When CH3CHCHCH2(ads) → CH2CHCHCH2(ads) + H(ads) on the Ru(0001) surface is calculated with harmonic transition-state theory on rev-vdW-DF2 (remark: this method missed its lab check on barriers), the log10 of the forward rate coefficient in s⁻¹ at 200 °C is 11.3, the log10 of the forward rate coefficient in s⁻¹ at 300 °C is 11.5, the log10 of the forward rate coefficient in s⁻¹ at 400 °C is 11.7 and the common logarithm of the rate constant of the back reaction in s⁻¹ per site, at 300 °C and unit coverages is 6.9.

When the reaction cyclo[C(CHCH2)CHCHCHCH]* + O* → cyclo[C(CHCH)CHCHCHCH]* + OH* on Mo(110) is calculated with harmonic transition-state theory on optB88-vdW//rev-vdW-DF2 (remark: the same calculation in rev-vdW-DF2 missed its lab check on barriers), the log10 k_fwd (s⁻¹ per site, unit coverages) at 200 °C is -0.8, the log10 k_fwd (s⁻¹ per site, unit coverages) at 300 °C is 1.6, the log10 k_fwd (s⁻¹ per site, unit coverages) at 400 °C is 3.3 and the common logarithm of the rate constant of the back reaction in s⁻¹ per site, at 300 °C and unit coverages is 8.1.